DFT results

OH- and H-passivated Si(100)-2×1 (one of each per dimer, OH lining one side of the row and H the other), N atom (in C8H25N4Zr; bonded to H, 2 C and Zr; donating an H bond to O) of reacted Zr(NMe2)4 (turned into C8H25N4Zr (with H from the slab, on O)), adsorbed at an areal density of 0.85/nm² by HSE06 ΔSCF on r2SCAN+rVV10 geometries (remark: not checked against measurements; other products may be lower) => change in N 1s binding energy from that of N bonded to 2 C and Zr in tetrakis(dimethylamino)zirconium vapour 1.52 eV
model ruthenium native oxide, disordered RuO2 on Ru(0001), OH density 3.8 per nm², tricarbonyl(trimethylenemethane)ruthenium adsorbed on a full inhibitor layer of butanethiol (bound by BuSH + OH* → C4H9S* + H2O; 3.8 per nm²), 1.57 nm² supercell by transition-state theory on r2SCAN+rVV10 (remark: not checked against measurements; one patch of a glass that a learned potential made; with estimated vibrations) => Arrhenius parameter Ea of molecular desorption at 250 °C 0.52 eV, log10 of the pre-exponential factor for molecular desorption in s⁻¹ at 250 °C 17.6, log10 of the first-order rate constant for molecular desorption in s⁻¹ at 150 °C 11.3, log10 of the first-order rate constant for molecular desorption in s⁻¹ at 250 °C 12.5
C6H6 adlayer on Si-terminated Mo3Si(110), surface cell area 1.35 nm² by optB88-vdW//rev-vdW-DF2 (remark: not checked against measurements) => E_ads per adsorbate at 0.7 nm⁻² (average, negative = bound) -0.62 eV, E_ads per adsorbate at 1.5 nm⁻² (average, negative = bound) -0.64 eV, E_ads per adsorbate at 2.2 nm⁻² (average, negative = bound) -0.67 eV, E_ads per adsorbate at 3.0 nm⁻² (average, negative = bound) -0.68 eV
H12Si108 model of a-Si:H with 10% H, reaction Si-Si + H2O → Si-OH + H-Si of one molecule with one Si-Si bond, at one 2.43 Å bond picked for a low transition state and for a low product, with the attacked Si bonded to 4 Si, and the leaving Si to 4 Si at angles of 62°, 91° and 119° to the bond, with the molecule beside it, before it reacts by r2SCAN+rVV10 (remark: a learned potential made the glass) => Si···Si separation between the attacked centre and the departing atom 2.38 Å, d(Si–O) between the attacked atom and the O from the molecule 3.04 Å, O–H distance (O from the molecule, H the transferred atom) 0.98 Å, leaving Si–transferred H separation 4.05 Å
GaP(110) surface without adsorbates, reaction Si (adatom) + Ga (top layer) → Si (top layer) + Ga (adatom) (an adatom's exchange into the top layer), 1.25 nm² surface cell by rev-vdW-DF2//r2SCAN+rVV10 (remark: not checked against measurements) => energy of reaction -1.09 eV
the aqueous equilibrium [Zn(NO3)(H2O)5]⁺ + NO3⁻ ⇌ [Zn(NO3)2(H2O)4] + H2O, ligand, in any protonation state: nitrate by ωB97M-V/C-PCM//B3LYP-D4 with no outer waters (remark: the same calculation in ωB97M-V/SMD missed its lab check) => lg K for complex formation at 25 °C 2.7
amorphous InGaZnO4 of low density (5.24 g/cm³), In atom (neighbours O at 2.09, 2.10, 2.15, 2.28, 2.34 and 2.40 Å; nearest metal Zn at 3.17 Å; 2.78 Å from the defect) at interstitial H (charge +1; as a hydroxyl; nearest metals Zn at 2.5 Å, Zn at 2.5 Å, In at 2.8 Å, In at 2.8 Å and Ga at 2.9 Å) by LAK on r2SCAN geometries (remark: such values missed their lab check, which had only other elements; a learned potential made the glass; includes a lasting rearrangement of the glass) => ¹¹⁵In nuclear quadrupole coupling constant (C_Q) -240 MHz, ηQ 0.85
Si22C22O33H66 supercell representing low-k OSG (SiCOH) with one terminal methyl per Si, reaction Si-O + HF → Si-F + H-O of one molecule with one Si-O bond, unreacted molecule next to one representative bond, d(Si–O) = 1.62 Å, ∠Si–O–Si = 150°, attacked Si bound to 3 O + 1 C, leaving O to 2 Si by r2SCAN+rVV10 (remark: the glass is a bond-switching model) => distance of the departing oxygen atom from the attacked silicon atom 1.62 Å, d(Si–F) between the attacked atom and the F from the molecule 3.27 Å, F–H distance (F from the molecule, H the transferred atom) 0.97 Å, leaving O–transferred H separation 2.90 Å
isolated Rh adatom on Rh(110) by RPBE (remark: the same calculation in r2SCAN+rVV10 missed its lab check on metal adatoms; functionals disagree on its spin) => energy change on adsorbing an isolated atom on the surface (negative if bound) -4.484 eV
bare Ir(111), surface Ir atom (bonded to 9 Ir, and to Cl and Al of the adsorbate; 0.1 Å above the adsorbate-free surface's top heavy atom) beside intact adsorbed AlMe2Cl, coverage 0.98 per nm² by RPBE ΔSCF on r2SCAN+rVV10 geometries (remark: its lab check passed, but had no case like this; partly dissociated, with a bond stretched by over 18%) => Ir 4f7/2 core-level binding energy relative to EF (calibrated against one experimental peak) 60.57 eV, XPS chemical shift of Ir 4f7/2 from the substrate component -0.24 eV
wurtzite-type AlN containing Ge at 12.5% of cation sites and charge-balancing cation vacancies at 4.17% of cation sites, zero stress, one Al40Ge6N48 special quasirandom structure (SQS), single-domain by r2SCAN meta-GGA (remark: not checked against measurements) => C11 372 GPa, C12 125 GPa, C13 95 GPa, C33 355 GPa, C44 112 GPa
(0001) face of α-quartz (SiO2) carrying 9.7 geminal silanol groups per square nanometre, ordered monolayer of the silanetriol C4H12O3Si (O-H* + R-Si(OH)3 → O-Si(OH)2R* + H2O, R = butyl), 3.25 molecules/nm², 2 per cell by rev-vdW-DF2 (remark: the silanes aren't cross-linked; includes a rearrangement of the surface) => number of gauche defects in the tails 0 per cell, number of adsorbate–surface bonds averaged over the molecules 1 per molecule, mean bonding distance between silicon in the molecule and oxygen in the surface 1.67 Å
the gas-phase reaction Hf(CH3O)(MeCp)2(CH3) + cyclo[OSiH2OSiH2] → Hf(OSiH2OSiH2CH3)(CH3O)(MeCp)2, second reactant: a molecular model of a siloxane ring of two Si; surface modeled: silica by ωB97X-D3(BJ) => Hirshfeld charge on Hf in the product 0.63 e, Hirshfeld charge of the reaction-site Si atom in the product 0.40 e
orthorhombic Hf0.5Zr0.5O2 sandwiched between two TiN(111) electrodes, Ti atom (bonded to 4 N at 2.07 to 2.13 Å and 1 O at 2.19 Å; bonded to the added N; in the electrode's outer plane that the polarization points away from) at N on O's site (1.4 Å outside the electrode's outer plane that the polarization points away from) in a stack by LAK ΔSCF on r2SCAN geometries (remark: atoms' shifts narrowly missed their lab check; one small model of the interface; the stack's own moments are left out) => Ti 2p3/2 core-level binding energy referenced to EF and calibrated against one experimental peak 454.84 eV, Ti 2p core-electron binding energy (CEBE) minus its mean inside the electrode without the defect -0.14 eV
reaction TaI2* + H* → TaI* + HI* on Al-terminated Al3Ta(110) by RPBE//rev-vdW-DF2 (remark: no saddle, and the path may rise further) => E_max(proposed path) − ΣE(separately adsorbed reactants) 1.86 eV
amorphous mixed oxide of indium, gallium and zinc in the atomic proportions 1:3:2, In atom (bonded to 6 O at 2.10 to 2.26 Å), quenched structure 2, no defects by HSE06 on r2SCAN geometries (remark: such values missed their lab check, which had only other elements; a learned potential made the glass) => ¹¹⁵In nuclear quadrupole coupling constant (C_Q) -164 MHz
(110) CuI, reaction Cu* + I* + CO(g) → Cu vacancy + CuI(CO)(g) at a top Cu atom (originally bonded to 3 I), 1.52 nm² surface cell by HSE06-D3(BJ)//r2SCAN+rVV10 (remark: not checked against measurements; includes a rearrangement of the surface; the vacancy's form may be peculiar to r2SCAN+rVV10) => ΔE_overall per atom removed 2.78 eV
amorphous Si3N4 with 4.3 NH2 and 4.3 NH per nm², carrying the product of Ru(dmbd)(CO)3 → Ru(dmbd)(CO)2* + CO, reaction Ru(dmbd)(CO)2* + H2 → RuH(CO)2(dmbd·H)*, lateral cell area 1.16 nm², under 10 Pa of gas by transition-state theory on HSE06-D3(BJ)//r2SCAN+rVV10 (remark: not checked against measurements; a higher saddle may lie on the way; its edge-sharing tetrahedra may be unusually reactive; one patch of a glass that a learned potential made; the slab has a lower form) => common logarithm of the forward reaction rate coefficient (per second, from the adsorbed state) at 250 °C 2.8
MgO [Fm-3m], P on Mg's site, in the growth that favours it most, with chemical potentials relative to the elements of 0 eV for P and -2.1 eV for Mg by r2SCAN with HSE06 band edges (remark: not checked against measurements) => formation energy in the +2 charge state with the Fermi level at the valence band maximum -2.10 eV, formation energy in the +1 charge state with the Fermi level at the valence band maximum 0.68 eV
AcBbA BcCaB structure of bilayer α-In2Se3 with octahedral sides out and tetrahedral sides in, +4% equibiaxial strain, bottom-up stacking notation, uppercase anions by r2SCAN+rVV10 (remark: not checked against measurements) => distance from the top atomic plane of the lower layer to the bottom atomic plane of the upper layer 3.035 Å, electrostatic potential offset between vacuum plateaus (top minus bottom) 28.4 mV, interlayer shear phonon frequency with the layers treated as rigid 13.6 1/cm, rigid-layer LBM frequency 21.6 1/cm, mean on-site electrostatic potential of the top layer with respect to that of the bottom layer 27.1 mV, 2D electron density lost by the bottom layer to the top layer -0.10 ×10¹² cm⁻²
shorted PbTiO3-based FeCAP (P4mm phase, (001) orientation) with Pt(001) electrodes, 17 cation planes thick, ending in PbO, fcc Pt strained to fit the film, single domain, with Ba in place of all the outermost cations at its top interface, polarized away from the top interface, at the interface that the polarization points away from by r2SCAN+rVV10 (remark: not checked against measurements; an interface reacted) => out-of-plane separation Δz between the film's outermost cations and the electrode's terminating plane 2.91 Å, buckling of the interfacial electrode plane 0.38 Å, σ_Bader (electrode half next to the interface) 0.81 e/nm², ⟨q_Bader⟩ of the film's outermost O atoms -1.06 e, largest outward offset of the film's O from its terminal cation layer 0.75 Å
Mo(110), with half a layer of O in threefold hollows (2×1), O atom (bonded to H and C; donating an H bond to O) of intact adsorbed HCOOH, coverage 0.89 per nm² by r2SCAN+rVV10 (remark: at best metastable, as a reacted form is lower) => bond distance R(O–H) 1.06 Å, bond distance R(O–C) 1.27 Å, H-bond distance between its own H and the accepting O atom 1.44 Å, z coordinate relative to the highest non-hydrogen atom of the slab without adsorbate 2.3 Å
RuAl(110) (clean surface), surface Al atom (bonded to 6 Ru and 4 Al, and to I of the adsorbate; 0.1 Å below the adsorbate-free surface's top heavy atom; one of 2 alike) beside intact adsorbed SiI4, adsorbed at an areal density of 1.00/nm² by PBEsol ΔSCF on r2SCAN+rVV10 geometries (remark: its lab check passed, but had no case like this; its calibration, in a metal, may not carry over; at best metastable, as a reacted form is lower) => Al 2p3/2 core-level binding energy relative to EF (calibrated against one experimental peak) 71.99 eV
gas-phase dissociative ionization e⁻ + InCl2(NEt2) → InCl2⁺ + NEt2 + 2 e⁻ by ωB97M-V//ωB97X-D3(BJ) (remark: not checked against measurements) => 0 K thermochemical limit for the reaction 10.47 eV
zinc-blende GeSi, Ar interstitial defect (Ar_i) by DD-RSH-CAM (remark: a lower state may be missing; this method missed its lab check) => only stable charge state q 0.00 e
gaseous tetramethoxysilane (Si(OMe)4), O atom (bonded to C and Si; one of 4 alike), free molecule by r2SCAN ΔSCF on r2SCAN+rVV10 geometries => O 1s BE (vs. E_vac, one-point calibration to experiment) 538.00 eV, O 1s BE shift from O with 2 bonded H neighbors in H2O vapor -1.90 eV, initial-state O 1s chemical shift referenced to O bonded to 2 H atoms in the free H2O molecule -0.28 eV, O 1s core-level shift minus its initial-state part, relative to O bonded to 2 H in gas-phase H2O -1.62 eV
bare C54-TiSi2(001), Ru atom (bonded to 4 O, and to Si of the surface) of intact adsorbed RuO4, coverage 0.64 per nm² by PBEsol ΔSCF on r2SCAN+rVV10 geometries (remark: its lab check passed, but had no case like this; the thin slab distorts; the surface is metastable, as it has a lower form; partly dissociated, with a bond stretched by over 18%; its calibration, in a metal, may not carry over; at best metastable, as a reacted form is lower; a bond of the surface opens; less sure for a transition metal in a compound) => Ru 3d5/2 core-level binding energy relative to EF (calibrated against one experimental peak) 279.79 eV
bare m-HfO2(-111) surface, one impact of a neutral 50 eV Ne atom, incident along the normal, aimed at a point 0.1 Å from the highest Hf atom, on a line that passes 1.69 Å from O at the top and 0.10 Å from Hf 0.9 Å below the top, slab at 0 K, depths below the host's highest atom, negative above it by r2SCAN molecular dynamics (remark: the pseudopotentials make the closest collision's repulsion too high; one trajectory, not a mean) => potential energy gain after 0.6 fs -0.01 eV, potential energy gain after 3.6 fs -0.01 eV, potential energy gain after 6.5 fs 0.12 eV, potential energy gain after 9.5 fs 1.50 eV, potential energy gain after 12.7 fs 20.04 eV, potential energy gain after 14.7 fs 45.12 eV
AlN(10-10) with coadsorbed NH2 and H, one on each first-layer Al and N atom, respectively, F atom (no bond to the surface; accepting 3 H bonds from N) of reacted HF (split into F (with no bond to the surface) and H (on N)), adsorbed at an areal density of 1.08/nm² by HSE06 ΔSCF on r2SCAN+rVV10 geometries (remark: not checked against measurements; other products may be lower) => F 1s core-level shift (CLS) from the line of F bound to H in gas-phase HF -7.65 eV
Mo in place of one Ti atom 0.2 Å below the TiN(100) surface by r2SCAN+rVV10 on rescaled rev-vdW-DF2 geometries (remark: the same calculation in rev-vdW-DF2 missed its lab check on pure metals; run without spin, though it may be magnetic) => energy to replace one titanium atom with molybdenum using the elemental solids as reservoirs 3.18 eV, seg. energy (ref. like site at depth 4.2 Å, negative favors this site) -0.21 eV
dissociative ionization of gaseous TaO(NH2) into Ta(NH2) + O⁺ + 2 e⁻ by electron impact by PBE0-D3(BJ)//ωB97X-D3(BJ) (remark: not checked against measurements) => 0 K thermochemical limit for the reaction 21.73 eV
reaction TaCp(NH)(CO)* → TaCp(CO)* + NH* on N-terminated ε-TaN(10-11) by harmonic transition-state theory on optB88-vdW//rev-vdW-DF2 (remark: the same calculation in rev-vdW-DF2 missed its lab check on barriers; the saddle has no imaginary mode on a rigid slab; the barrier may be too low, as DFT didn't follow the whole path) => lg(k_fwd/s⁻¹) at 200 °C 9.3, lg(k_fwd/s⁻¹) at 300 °C 9.9, lg(k_fwd/s⁻¹) at 400 °C 10.4, log10(k_rev/s⁻¹) at 300 °C, per site at unit coverages 4.2